monoclinic ordered Hg0.25Zn0.25Cd0.5S0.25Se0.75 (space group Cm) / HSE06 / volume: 26.6 Å3/atom
ZnGeN2 (space group I-42d), +1% biaxial strain in the (001) plane / LDA / computed E_g (direct): 1.762 eV [experiment: unstrained ZnGeN2 (orthorhombic, Pna21): band gap = 3.3 eV (direct)]
monoclinic La3Fe2Au2 (space group C2/m) / r2SCAN (remark: doubtful: a missing or small moment may come from starting with too little spin, or none) / volume: 23.8 Å3/atom
Zr2Ni2GeSi (space group P4mm), on the lattice of Nb2Ni2GeSi / PBEsol / density of states within about 0.2 eV of the Fermi energy: 0.573 states/eV per atom / direction-averaged Drude plasma frequency: 3.033 eV / unscreened plasma energy in the basal plane: 2.993 eV / Drude plasma energy ħω_p along the c axis: 3.110 eV / directionally averaged resistivity–mean free path product: 17.36 10⁻¹⁶ Ω m² / resistivity–mean free path product in the basal plane: 17.31 10⁻¹⁶ Ω m²
orthorhombic NbWRuC3 (space group Amm2) / PBEsol / lowest optical-branch frequency at the BZ center (negative for an imaginary mode): 142.0 cm^-1 / electron-phonon interaction constant lambda: 0.425 / electron MFP at 300 K: 5.362 nm
tetragonal LiZn2AlO4 (space group I-42m) / PBEsol / Debye temperature derived from elastic moduli: 495.5 K
orthorhombic Pd3Al (space group Immm) / PBEsol / density of states within about 0.4 eV of the Fermi energy: 0.600 states/eV per atom / maximum phonon frequency at Γ (simulation cell): 242.4 cm^-1
tetragonal RhPd2In3 (space group P4/mmm) / r2SCAN+SOC / volume: 17.1 Å3/atom
monoclinic WMo2STe5 (space group Cm) / HSE06 / computed band gap: 1.24 eV
TaB (space group Cmcm), +0.8% biaxial strain in the (001) plane / PBEsol (remark: without LO-TO splitting) / top zone-centre optical mode: 628 cm^-1
rhombohedral Sc2CF2 (space group R-3m), +1.5% (0001) biaxial strain / HSE06+D3 / lattice strain Δd/d_0 of the (0001) planes: -0.727 %
tetragonal RbKNaTaSe4 (space group I-4) / AM05 / hole conductivity effective mass (directional harmonic mean): 1.432 mₑ / maximum phonon frequency at Γ (simulation cell): 273.5 cm^-1